Computed values

HfO2/SiO2 bilayer on (110) silicon, Hf atom (bonded to 6 O at 1.97 to 2.53 Å; 1.9 Å from the defect's centre; 1.1 Å into the amorphous HfO2 from the SiO2/HfO2 interface nearest the channel's upper face) at an O vacancy (charge 0; 0.9 Å into the amorphous HfO2 from the SiO2/HfO2 interface nearest the channel's upper face) in a stack
functional: PBEsol ΔSCF on HSE06 geometries
remark: atoms' shifts narrowly missed their lab check; one small model of the interface; without the defect, a final state kept from drawing electrons into an empty level; a final state kept from drawing electrons into an empty level; the frozen core made Hf's shifts 21% too large in test molecules
Hf 4f chemical shift relative to the same atom in the absence of the defect: -0.37 eV
initial-state contribution to the Hf 4f core-level shift relative to the same atom without the defect: 0.01 eV
final-state component of the Hf 4f CLS vs. the same atom in the defect-free cell: -0.38 eV

polar Pca2₁ phase of ZrO2 with 6.25 cat.% Nd and compensating vacancies on 1.56% of O sites, biaxially strained (0%) (001) film, one Zr30Nd2O63 special quasi-random supercell, monodomain state, direction 1 the long axis and direction 3 the polar axis, with P measured from fluorite
functional: r2SCAN+rVV10
remark: not checked against measurements
33 component of the piezoelectric stress tensor e: -1.72 C/m2
31 component of the piezoelectric stress tensor e: -1.53 C/m2
32 component of the piezoelectric stress tensor e: -1.91 C/m2
15 component of the piezoelectric stress tensor e: -0.24 C/m2
24 component of the piezoelectric stress tensor e: 0.70 C/m2